With transition-state theory on HSE06-D3(BJ)//r2SCAN+rVV10, we obtain for the reaction O-H* + SiMe3(NEt2) → O-SiMe3* + HNEt2 (SiMe3(NEt2) = (diethylamino)trimethylsilane) on amorphous SiO$_2$ with a methylated surface, used as a model of SiOCH, having 2.8 Si-CH$_3$ and 1.4 OH per square nanometer (1.45 nm² supercell, gas pressure 10 Pa) (remark: r2SCAN+rVV10 missed its lab check on sticking probabilities; one patch of a glass that a learned potential made; the slab may have a lower form) an Arrhenius activation energy referenced to the adsorbed state at 250 °C of 0.59 eV, a log k (base 10, k in s⁻¹) for the surface reaction from the adsorbed state at 250 °C of 6.0, a log10(k_−1/s⁻¹) for the reverse step at 250 °C of -0.7 and a log10 of the reaction probability per surface collision at 250 °C of -4.9.
With PBEsol on r2SCAN geometries, we obtain for Al_i in amorphous Al$_2$SiO$_5$ (mean over the most stable site of each cell) (remark: not checked against measurements; a learned potential made the glass; a charge between them is left out, as it didn't stay on the guest) an E(3+/+) - E$_{VBM}$ of 2.29 eV.
With scalar-relativistic Hartree-Fock, we obtain for a pair of neutral Se and Y atoms in vacuum (pair energy minus the sum of the isolated-atom energies, lowest state found) (remark: not checked against measurements) an E$_{int}$ at R = 2.2 Å of -2.375 eV.
Calculations on the gas-phase reaction AlCpCl2 → AlCl2 + Cp with PBE0-D3(BJ) (remark: not checked against measurements) yield a bond dissociation enthalpy (BDE) at 298 K of 331.5 kJ/mol and an entropy of reaction at 298 K and 1 bar of 188 J/(mol K).